| Compound | Space group | System | Functional | Remark | Result |
|---|---|---|---|---|---|
| tetragonal MgRh2Ni | I-4m2, no. 119 | neutral point defect Mg_Rh (site 1 of 2), 32-atom cell | WC | - | density of states within about 0.4 eV of the Fermi energy 1.012 states/eV per atom |
| tetragonal ZrTa4Co | P4/mmm, no. 123 | - | HSE06 | - | density of states within about 0.4 eV of the Fermi energy 0.866 states/eV per atom |
| Sc2Pd2Ge3 | Cmcm | - | HSE06 | - | density of states within about 0.4 eV of the Fermi energy 0.361 states/eV per atom |
| trigonal ordered Hf1.5Zr1.5CN2 | P3m1, no. 156 | neutral point defect V_Zr (site 1 of 3), 36-atom cell | vdW-DF3-opt1 | - | density of states within about 0.4 eV of the Fermi energy 0.249 states/eV per atom |
| tetragonal MnPd9Au2 | P4/mmm, no. 123 | - | PBEsol | - | density of states within about 0.4 eV of the Fermi energy 1.150 states/eV per atom; DOS spin polarization near EF 5.81 %; largest local magnetic moment (spin contribution) 3.929 μ_B |
| tetragonal WOI3 | P4_2/mnm, no. 136 | neutral point defect O_i, 40-atom cell | r²SCAN+rVV10 | - | density of states within about 0.4 eV of the Fermi energy 0.516 states/eV per atom |
| A-type plutonium(III) oxide | - | - | r2SCAN | doubtful | density of states within about 0.4 eV of the Fermi energy 0.807 states/eV per atom; DOS spin polarization near EF 100 % |
| PtAu2 | P-3m1 | neutral Pt vacancy, 27-atom cell | rMS-RPBEl | - | density of states within about 0.4 eV of the Fermi energy 0.518 states/eV per atom |
| orthorhombic MgSc3Au2 | Pmc2_1, no. 26 | neutral point defect V_Au (next to 4 Mg and 5 Sc), 24-atom cell | PBEsol | - | density of states within about 0.4 eV of the Fermi energy 0.805 states/eV per atom |
| PdCoO2 delafossite | - | point defect Au_Co, 1 in 7 | optB88-vdW | - | density of states within about 0.4 eV of the Fermi energy 0.468 states/eV per atom |
| Pd5PbBi | P4/mmm | - | LDA | - | density of states within about 0.4 eV of the Fermi energy 0.377 states/eV per atom |
| YPtAu2 | I-4m2 | neutral Y-on-Au antisite (site 2 of 2), 36-atom cell | r²SCAN-L | - | density of states within about 0.4 eV of the Fermi energy 0.376 states/eV per atom |
| hexagonal Hf6RhSn2 | P-62m, no. 189 | - | BLYP | - | density of states within about 0.4 eV of the Fermi energy 0.869 states/eV per atom |
| Sr5Ga5Bi | P-6m2 | neutral Bi-on-Ga antisite (12-fold site), 33-atom cell | r²SCAN+SOC | - | density of states within about 0.4 eV of the Fermi energy 0.362 states/eV per atom |
| trigonal AuCuInSn3 | P3m1, no. 156 | neutral point defect V_Au (next to 1 Au, 1 In and 6 Sn), 36-atom cell | r²SCAN+SOC | - | density of states within about 0.4 eV of the Fermi energy 0.395 states/eV per atom |
| hexagonal LaPtPdIn | P-6m2, no. 187 | point defect Ni_Pt, 1 in 8 | HSE06 | - | density of states within about 0.4 eV of the Fermi energy 0.397 states/eV per atom |
| triclinic PtCu6 | P-1, no. 2 | - | r²SCAN+rVV10 | - | density of states within about 0.4 eV of the Fermi energy 0.326 states/eV per atom |
| hexagonal NbV2 | P6_3/mmc, no. 194 | - | HSE06 | - | density of states within about 0.4 eV of the Fermi energy 0.707 states/eV per atom; Voigt–Reuss–Hill shear modulus 39.94 GPa; Young's modulus (Voigt–Reuss–Hill average) 112.7 GPa; second-order elastic constant C11 301.4 GPa; second-order elastic constant C12 165.1 GPa; second-order elastic constant C13 164.4 GPa |
| TiAl | Pmma | Zr substituting for Ti (next to 6 Al and 6 Ti), 1 in 16 | optB86b-vdW | - | density of states within about 0.4 eV of the Fermi energy 0.996 states/eV per atom |
| rhombohedral Sb | R-3m | Sc substituting for Sb, 3.12% Sc | r2SCAN | - | density of states within about 0.4 eV of the Fermi energy 0.185 states/eV per atom |
| orthorhombic Zr3Hf2TiPd6 | Cmmm, no. 65 | - | PBEsol | - | density of states within about 0.4 eV of the Fermi energy 0.982 states/eV per atom; highest Γ-point phonon frequency of the simulation cell 243.2 1/cm; energy of mixing ΔE_mix (reference states: ZrTiPd2 and ZrHfPd2, both in space group P4/mmm) 3.454 meV atom⁻¹ |
| cubic SnPtGe | F-43m, no. 216 | neutral point defect V_Sn, 24-atom cell | r2SCAN | - | density of states within about 0.4 eV of the Fermi energy 0.333 states/eV per atom |
| VNbCSn | P-6m2 | neutral Nb vacancy, 32-atom cell | r2SCAN | - | density of states within about 0.4 eV of the Fermi energy 0.640 states/eV per atom |
| trigonal Mo3VSe7Te | P3m1, no. 156 | point defect Sb_Se (site 7 of 7), 14.3% Sb | rVV10 | - | density of states within about 0.4 eV of the Fermi energy 0.420 states/eV per atom; DOS spin polarization near EF -10.73 %; total spin magnetic moment of the cell 0.721 μ_B; largest local magnetic moment (spin contribution) 0.889 μ_B |
| orthorhombic Mg14YSn | Amm2, no. 38 | - | LDA | - | density of states within about 0.4 eV of the Fermi energy 0.482 states/eV per atom |
| monoclinic Y2Ru2BSi2 | C2/m, no. 12 | point defect Cl_B, 1 in 4 | optB88-vdW | - | density of states within about 0.4 eV of the Fermi energy 0.484 states/eV per atom |
| YPt5As | P4/mmm | neutral Pt-on-As antisite, 28-atom cell | r2SCAN | - | density of states within about 0.4 eV of the Fermi energy 0.380 states/eV per atom |
| tetragonal LaPd4P2 | P4_2/mnm, no. 136 | point defect As_P, 1 in 8 | HSE06 | - | density of states within about 0.4 eV of the Fermi energy 0.416 states/eV per atom |
| rhombohedral Ni3Au3Te8 | R-3m, no. 166 | - | SOGGA | - | density of states within about 0.4 eV of the Fermi energy 0.607 states/eV per atom |
| Co3RhNi4Cu6 | Pm | - | BEEF-vdW | - | density of states within about 0.4 eV of the Fermi energy 0.936 states/eV per atom; DOS spin polarization near EF -55.21 %; largest local magnetic moment (spin contribution) 1.627 μ_B |
| trigonal Mg3Y3PdCuAl | P3, no. 143 | neutral point defect Al_Mg, 27-atom cell | BEEF-vdW | - | density of states within about 0.4 eV of the Fermi energy 0.712 states/eV per atom |
| tetragonal Zr4NbAu3 | P4/mmm, no. 123 | - | vdW-DF2 | - | density of states within about 0.4 eV of the Fermi energy 1.111 states/eV per atom |